r2SCAN-D4//ωB97X-D3(BJ) run on gaseous MoOCl(OEt), name: chloro(ethoxo)oxomolybdenum (remark: the singlet is spin-contaminated, so the true gap may differ much) finished: singlet energy relative to the triplet (without ZPE) = 0.14 eV
r2SCAN-D4//ωB97X-D3(BJ) run on gas-phase dissociative ionization e⁻ + AlPhCl2 → AlCl2⁺ + Ph + 2 e⁻ (remark: not checked against measurements) finished: thermochemical onset at 0 K = 11.67 eV